Computed values

At the PET-OMat-S (machine-learned potential) level, WTa2 (P-3m1) shows an average volume per atom of 17.5 Å3/atom.
According to GGA-PBE, Sn3Zn3As4 (P-42m) (at a pressure of 1 GPa) has an average volume per atom of 26.0 Å3/atom.
According to PET-OMat-S (machine-learned potential), AuNiPdSn (P3m1) (-1% biaxial strain in the (11-20) plane) has an average volume per atom of 18.5 Å3/atom.
At the GGA-PBEsol level, Zr3TiPt4Si4 (Pm) (-1% equibiaxial strain in (001)) shows an average volume per atom of 15.5 Å3/atom.